{"compound": "Si4C3Ge", "space_group": "R3m", "method": "rev-vdW-DF2", "DOS near E_F (about ±0.2 eV) [states/eV per atom]": 0.242}
{"compound": "TaMo", "space_group": "R-3m", "system": "+4.5% biaxial strain in the (0001) plane, other dimensions held", "method": "rev-vdW-DF2", "DOS near E_F (about ±0.2 eV) [states/eV per atom]": 0.883, "strain energy per atom [meV per atom]": 94.68, "⟨σ_∥⟩ (tension positive) [GPa]": 18.28}